{"formula": "a-SiO2 (4.1 OH/nm²)", "case": "surface Si atom (bonded to 3 O, and to N of the adsorbate; 1.7 Å below the adsorbate-free surface's top heavy atom) beside adsorbed atomic N, adsorbate coverage of 0.69 per nm²", "xc": "HSE06 ΔSCF on r2SCAN+rVV10 geometries", "remark": "its lab check passed, but had no case like this; one small patch, and a learned potential made the glass; the surface is metastable, as it has a lower form; a bond of the surface opens", "Si 2p3/2 BE (vs. E_vac of the adsorbate-free surface, one-point calibration to experiment) [eV]": 108.67, "Si 2p3/2 BE shift from the substrate signal [eV]": -0.24}
{"formula": "clean NiSi(010) (Pnma setting, b the shortest axis)", "case": "Si atom (bonded to 2 H and 2 N, and to 2 Ni of the surface) of intact adsorbed SiH2(NHtBu)2, adsorbate coverage of 0.44 per nm²", "xc": "PBEsol ΔSCF on r2SCAN+rVV10 geometries", "remark": "its lab check passed, but had no case like this; the thin slab distorts; the surface is metastable, as it has a lower form", "Si 2p3/2 core-level binding energy relative to E_F (calibrated against one experimental peak) [eV]": 101.16, "Si 2p3/2 BE shift from the substrate signal [eV]": 1.40}
{"formula": "pristine (10-10) facet of β-phase Si3N4", "case": "surface Si atom (bonded to 3 N, and to O of the adsorbate; 0.3 Å above the adsorbate-free surface's top heavy atom) beside intact adsorbed EtOH, adsorbate coverage of 0.76 per nm²", "xc": "PBEsol ΔSCF on r2SCAN+rVV10 geometries", "remark": "its lab check passed, but had no case like this; a bond of the surface opens", "Si 2p3/2 BE (vs. E_vac of the adsorbate-free surface, one-point calibration to experiment) [eV]": 108.24, "Si 2p3/2 BE shift from the substrate signal [eV]": 0.97}
{"formula": "buckled-dimer Si0.5Ge0.5(100)p(2×2) surface without adsorbates", "case": "surface Si atom (bonded to Si and 2 Ge, and to N of the adsorbate; 0.5 Å below the adsorbate-free surface's top heavy atom) beside intact adsorbed trisilylamine, adsorbate coverage of 0.82 per nm²", "xc": "PBEsol ΔSCF on r2SCAN+rVV10 geometries", "remark": "its lab check passed, but had no case like this; one random arrangement of the alloy; at best metastable, as a reacted form is lower", "Si 2p3/2 BE (vs. E_vac of the adsorbate-free surface, one-point calibration to experiment) [eV]": 104.99, "Si 2p3/2 BE shift from the substrate signal [eV]": 0.70}
{"formula": "(OH + H)/GaAs(110) (one Ga-OH bond per top Ga, one As-H bond per top As)", "case": "Si atom (in Cl5Si2; bonded to 2 Cl and Si, and to O of the surface) of the adsorbed product of the step O-H* + Si2Cl6 → O-Si(SiCl3)Cl2* + HCl (SiCl3 = trichlorosilyl), adsorbate coverage of 0.74 per nm²", "xc": "HSE06 ΔSCF on r2SCAN+rVV10 geometries", "remark": "its lab check passed, but had no case like this; the surface is metastable, as it has a lower form; the product may have lower forms", "Si 2p3/2 BE (vs. E_vac of the adsorbate-free surface, one-point calibration to experiment) [eV]": 107.41}
{"formula": "Cl-terminated Si(100)-(2×1) (one Cl per dimer atom)", "case": "surface Si atom (bonded to 3 Si, and to N of the adsorbate; 1.9 Å below the adsorbate-free surface's top heavy atom) beside reacted tBuNH2 (bonded to the surface, from which Cl came loose), adsorbate coverage of 0.85 per nm²", "xc": "HSE06 ΔSCF on r2SCAN+rVV10 geometries", "remark": "other products may be lower", "Si 2p3/2 BE (vs. E_vac of the adsorbate-free surface, one-point calibration to experiment) [eV]": 106.19, "Si 2p3/2 BE shift from the substrate signal [eV]": 1.12}
{"formula": "clean monoclinic ZrO2(-111) surface", "case": "Si atom (bonded to 3 H and Si) of intact adsorbed Si2H6, adsorbate coverage of 0.75 per nm²", "xc": "r2SCAN ΔSCF on r2SCAN+rVV10 geometries", "remark": "its lab check passed, but had no case like this; at best metastable, as a reacted form is lower", "Si 2p3/2 BE (vs. E_vac of the adsorbate-free surface, one-point calibration to experiment) [eV]": 104.68}
{"formula": "pristine C54 TiSi2(001)", "case": "surface Si atom (bonded to 2 Si and 4 Ti, and to Se of the adsorbate; level with the adsorbate-free surface's top heavy atom) beside reacted H2Se (split into HSe (on Si and Ti) and H (on Si and Ti)), adsorbate coverage of 0.64 per nm²", "xc": "RPBE ΔSCF on r2SCAN+rVV10 geometries", "remark": "its lab check passed, but had no case like this; the thin slab distorts; the surface is metastable, as it has a lower form; other products may be lower", "Si 2p3/2 core-level binding energy relative to E_F (calibrated against one experimental peak) [eV]": 99.63, "Si 2p3/2 BE shift from the substrate signal [eV]": 0.55}